When O6Ta2Zn (P42/nmc, No. 137) is calculated with r2SCANh, the electronic permittivity is 4.91, the lowest optical vibration at Γ is -49 cm⁻¹ and the highest vibration at Γ, with the longitudinal shift is 939 cm⁻¹.
We ran r2SCANh on C3Li2N6Si (R-3c, No. 167) and found that its electronic permittivity is 3.55, its lowest optical vibration at Γ is 97 cm⁻¹ and its highest vibration at Γ, with the longitudinal shift is 2346 cm⁻¹.
We ran HSEsol on Cr2O7Ti2 (P-1, No. 2) and found that its electronic permittivity is 5.34, its lowest optical vibration at Γ is 160 cm⁻¹, its highest vibration at Γ, with the longitudinal shift is 903 cm⁻¹, its static birefringence is 1.13 and its lowest polar vibration is 179 cm⁻¹.
We ran HSE06 on Mg3Be2O2N2 (R-3m) and found that its electronic permittivity is 3.61, its lowest optical vibration at Γ is 197 cm⁻¹ and its highest vibration at Γ, with the longitudinal shift is 997 cm⁻¹.
When BaCF4N2Ti (C2/m, No. 12) is calculated with r2SCANh, the electronic permittivity is 4.01, the lowest optical vibration at Γ is -39 cm⁻¹ and the highest vibration at Γ, with the longitudinal shift is 2267 cm⁻¹.
When Ba2CN2O3Si (P-62m, No. 189) is calculated with PBE0, the electronic permittivity is 2.75, the lowest optical vibration at Γ is 48 cm⁻¹ and the highest vibration at Γ, with the longitudinal shift is 2193 cm⁻¹.
When LaZrNbO6 (P312) is calculated with PBE0, the electronic permittivity is 4.04, the lowest optical vibration at Γ is 66 cm⁻¹ and the highest vibration at Γ, with the longitudinal shift is 737 cm⁻¹.
When coesite (O2Si) is calculated with r2SCAN, the electronic permittivity is 2.54, the lowest optical vibration at Γ is 80 cm⁻¹ and the highest vibration at Γ, with the longitudinal shift is 1264 cm⁻¹. In the lab, O2Si (amorphous) shows an electronic permittivity of 2.25.
When CaNb2O6 (C2/m, No. 12) is calculated with r2SCAN+U, the electronic permittivity is 3.96, the lowest optical vibration at Γ is 144 cm⁻¹, the highest vibration at Γ, with the longitudinal shift is 898 cm⁻¹, the static birefringence is 1.43 and the lowest polar vibration is 160 cm⁻¹.
When NaO32ScTi15 (Pmm2, No. 25) is calculated with B3LYP, the electronic permittivity is 3.73, the lowest optical vibration at Γ is 58 cm⁻¹ and the highest vibration at Γ, with the longitudinal shift is 892 cm⁻¹.
When Na2PdC4 (C2/m) is calculated with HSE06, the electronic permittivity is 4.01, the lowest optical vibration at Γ is 106 cm⁻¹ and the highest vibration at Γ, with the longitudinal shift is 2050 cm⁻¹.
We ran r2SCANh on monoclinic O6WY2 and found that its electronic permittivity is 4.28, its lowest optical vibration at Γ is 79 cm⁻¹ and its highest vibration at Γ, with the longitudinal shift is 875 cm⁻¹.
We ran r2SCAN0 on cubic perovskite O3SiSr and found that its electronic permittivity is 3.44, its lowest optical vibration at Γ is 264 cm⁻¹ and its highest vibration at Γ, with the longitudinal shift is 817 cm⁻¹.
We ran r2SCAN on B2O4Sr (C2, No. 5) and found that its electronic permittivity is 2.65, its lowest optical vibration at Γ is 109 cm⁻¹ and its highest vibration at Γ, with the longitudinal shift is 1588 cm⁻¹.
When O3PbTi (Cmcm, No. 63) is calculated with HSE06, the electronic permittivity is 6.33, the lowest optical vibration at Γ is -93 cm⁻¹ and the highest vibration at Γ, with the longitudinal shift is 831 cm⁻¹. In the lab, O3PbTi (P4mm) shows an electronic permittivity of 7 (300 K).
When CsF4Hg (C2/c, No. 15) is calculated with HSE06, on the structure from r2SCAN+rVV10, the electronic permittivity is 2.92.